Simulation summary

Compound  Symmetry  Case  Theory  Remark  Result
BaBiCuS3  P21/m  -  r2SCAN meta-GGA  -  net magnetic moment 0.0 μB per atom
Ag2HgAl2Se5  Cm  -  HSE06 hybrid DFT  -  calculated band gap 1.0 eV
PbO  P213  -  r2SCAN meta-GGA  -  net magnetic moment 0.0 μB per atom
Zr4P3Te2  R3m  -  r²SCAN+rVV10  -  net magnetic moment 0.0 μB per atom
NbO2Br  Cm  -  r²SCAN+rVV10  -  volume 20 Å³ per atom
Ra2PdZrO6  P-3m1  -  r2SCAN meta-GGA  -  formation energy -2.4 eV per atom
Li2Ge  Cmcm  -  r2SCAN meta-GGA  -  volume 15 Å³ per atom
HfNbHS4  P3m1  -  r²SCAN+D4  -  mean electron effective mass 0.53 electron masses
Li3Fe2O5  C2/m  -  r²SCAN+U  -  largest atomic moment 3.66 μB; magnetisation 0.00 T; lead of parallel spins over the best other order -96 meV per magnetic atom
NaTaTe2  P21/m  -  r²SCAN+rVV10  -  calculated band gap 0.0 eV
SrYAgS3  C2/m  -  r2SCAN meta-GGA  -  calculated Kane energy of the transition across the least direct gap 0.01 eV
Ba2FeTaO6  P4/mmm  -  r2SCAN meta-GGA  or more  electron mass in the heaviest direction 50 mₑ; hole mass in the heaviest direction 50 mₑ
TiVZnB2  Amm2  -  r2SCAN meta-GGA  -  volume 11 Å³ per atom
WTeO5  P21  -  r2SCAN meta-GGA  -  largest longitudinal piezoelectric stress coefficient 3.01 C/m²; largest longitudinal piezoelectric strain coefficient 114.4 pC/N; largest longitudinal piezoelectric voltage coefficient 152.2 mV m/N; largest piezoelectric shear coefficient 282.9 pC/N; largest coupling of a longitudinal thickness vibration 40.9 %; largest coupling of a shear thickness vibration 82.5 %
Be3B2N  P-6m2  -  a learned potential, quasi-harmonic to first order, on a structure that the potential relaxed and DFT didn't  -  mean linear thermal expansion at 300 K by a learned potential 6.2 10⁻⁶/K; mean linear thermal expansion from 300 to 1000 K by a learned potential 9.5 10⁻⁶/K; mean Grüneisen parameter at 300 K by a learned potential 1.12; thermal pressure coefficient at 300 K by a learned potential 3.56 MPa/K; thermal expansion along a at 300 K by a learned potential 6.2 10⁻⁶/K; thermal expansion along b at 300 K by a learned potential 6.2 10⁻⁶/K
K2PbF6  P-31c  -  DFT (PBEsol)  -  volume 20 Å³ per atom
YPd2Ge2  I4/mmm  -  r2SCAN meta-GGA  -  density 8.15 g/cm³; energy above competing phases -22 meV/atom; cohesive energy 4.85 eV/atom; states at Fermi level 0.47 per eV per atom
HgPtO  R3m  -  optB86b-vdW  -  volume 15 Å³ per atom
YbAg2Si2  I4/mmm  -  r2SCAN meta-GGA  -  volume 19 Å³ per atom
LiCuS  Cmcm  -  r²SCAN+rVV10  -  lowest optical vibration at Γ -84 cm⁻¹; highest vibration at Γ, with the longitudinal shift 450 cm⁻¹
K3Sb4O10(BO3)  P-1  -  r2SCAN meta-GGA  -  calculated band gap 2.9 eV
Co2Ni2BeB4  Immm  -  PBEsol, Reuss's bound at 300 K  -  Reuss bulk modulus at 300 K by PBEsol 214.9 GPa
Na2TiWO6  R3  -  DFT (PBE)  -  volume 12 Å³ per atom
PdHg2  I4/mmm  -  r²SCAN+rVV10  -  net magnetic moment 0.0 μB per atom
zircon-type ScAsO4  -  -  r2SCAN meta-GGA  -  calculated least direct gap 4.70 eV
Pd2Cu3Cd4In  P4/mmm  -  a learned potential, Reuss's bound at 300 K, on a structure that the potential relaxed and DFT didn't  -  Reuss bulk modulus at 300 K by a learned potential 97.4 GPa
Li2MgH4  Fd-3m  temperature: 600, bands: hse06, carriers: holes, doping: 21  strained cells' levels (r²SCAN, without spin-orbit coupling)  -  holes' deformation potential 2.5 eV
LiZnGe  F-43m  -  r2SCAN meta-GGA  -  net magnetic moment 0.0 μB per atom
tetragonal TlSe  I4/mcm  -  r²SCAN+rVV10  -  net magnetic moment 0.0 μB per atom
Hg2CdSe  P4/mmm  -  r²SCAN+rVV10  -  net magnetic moment 0.0 μB per atom
YCd2  I4/mmm  -  DFT (PBE)  -  net magnetic moment 0.0 μB per atom
MgHBr  R-3m  -  r2SCAN meta-GGA  -  formation energy -0.9 eV per atom